Within r2SCAN on HSE06 geometries, Nb on Zr's site next to a vacancy of O in monoclinic ZrO2 (P21/c) (charge 0, spin 1/2, on the O site with 4 Zr at a mean 2.21 Å, about C1 symmetry, nucleus: Zr with 7 O at 2.05 to 2.28 Å, 3.41 Å from the atom with the most spin) (remark: not checked against measurements) is found to have a quadrupole coupling eQVzz/h of ⁹¹Zr of -23.3 MHz.